| Compound | System | Functional | Remark | Result |
|---|---|---|---|---|
| dried a-SiO₂ with strained, exposed Si sites and 1.4 free OH/nm² | reaction [C6H5N]H* + HfCl4 → [C6H5N]HfCl3* + HCl at a full inhibitor layer of aniline (bound by aniline → C6H6N* + H*; 1.4 per nm²), 1.45 nm² surface unit cell | optB88-vdW//r²SCAN+rVV10 | not checked against measurements; from a constrained structure, not a true saddle; one patch of a glass that a learned potential made; the slab has a lower form | transition-state energy (relative to the separated reactants) 0.27 eV; activation barrier (from the adsorbed state) 1.45 eV |
| amorphous Si₃N₄ film surface with NH₂ and NH site densities of 4.3 and 4.3 nm⁻², respectively | reaction N-H* + HfCp(NMe2)3 → N-Hf(C5H5)(NMe2)2* + HNMe2 (HfCp(NMe2)3 = (cyclopentadienyl)tris(dimethylamido)hafnium) at a full inhibitor layer of butanal (bound by butanal → C4H8O*; 0.9 per nm²), 1.16 nm² surface unit cell | ωB97M-V//r²SCAN+rVV10 | not checked against measurements; its edge-sharing tetrahedra may be unusually reactive; one patch of a glass that a learned potential made; the slab has a lower form | transition-state energy (relative to the separated reactants) -0.49 eV; activation barrier (from the adsorbed state) 0.88 eV; shift of the transition-state energy by the inhibitor (inhibited less uninhibited surface, each at its best site) 0.05 eV; reaction energy (from the separated reactants to the adsorbed products) -1.26 eV; reaction energy (from the separated reactants to the separated products) -0.87 eV |
| amorphous HfO₂ surface bearing 6.7 OH groups per nm² | reaction O-H* + Hf(MeCp)2Me(OMe) → O-Hf(MeCp)2Me* + MeOH (Hf(MeCp)2Me(OMe) = methoxo(methyl)bis(methylcyclopentadienyl)hafnium) at a full inhibitor layer of butanethiol (bound by BuSH + OH* → C4H9S* + H2O; 3.3 per nm²), 1.19 nm² surface unit cell | ωB97M-V//r²SCAN+rVV10 | not checked against measurements; a surface atom is drawn up, over an unknown barrier; an unconfirmed saddle; one patch of a glass that a learned potential made | transition-state energy (relative to the separated reactants) 0.41 eV; activation barrier (from the adsorbed state) 1.66 eV; shift of the transition-state energy by the inhibitor (inhibited less uninhibited surface, each at its best site) 1.16 eV |
| bare Ru(0001) | reaction [C4H7O]* + Hf(NEtMe)4 → NEtMe* + [C4H7O]Hf(NEtMe)3* (Hf(NEtMe)4 = tetrakis(ethylmethylamido)hafnium) at a full inhibitor layer of butanal (bound by butanal → C4H7O* + ½ H2; 3.8 per nm²), less one molecule per cell,, 1.57 nm² cell | r²SCAN+rVV10 | not checked against measurements | transition-state energy (relative to the separated reactants) -0.13 eV; activation barrier (from the adsorbed state) 1.08 eV; reaction energy (from the separated reactants to the adsorbed products) -1.46 eV |
| clean tungsten (110) surface | reaction HfCl4 → HfCl3* + Cl* at a full inhibitor layer of 2,2,6,6-tetramethyl-3,5-heptanedione (enol) (bound by Hthd → C11H19O2* + ½ H2; 1.3 per nm²), 1.48 nm² surface unit cell | r²SCAN+rVV10 | not checked against measurements; the top may be a constrained point on the way into the layer | transition-state energy (relative to the separated reactants) 0.14 eV; shift of the transition-state energy by the inhibitor (inhibited less uninhibited surface, each at its best site) 3.16 eV |